Simulation summary

| Compound | Symmetry | Method | Result |
|---|---|---|---|
| orthorhombic ordered Hf1.5Zr0.5Si | Fmm2 | r²SCAN | density of states within about 0.4 eV of the Fermi energy 0.396 states/eV per atom; ω_max(Γ) of the simulation cell 345.5 1/cm; energy relative to the composition-weighted average of Hf2Si and Zr2Si in their I4/mcm forms 3.014 meV per atom |
| monoclinic Pd3AgAu2O6 | P2/m | r²SCAN | density of states within about 0.4 eV of the Fermi energy 0.260 states/eV per atom; ω_max(Γ) of the simulation cell 596.2 1/cm; energy relative to the composition-weighted average of PdAgO2 and PdAuO2 in their Pmmm forms -24.89 meV per atom |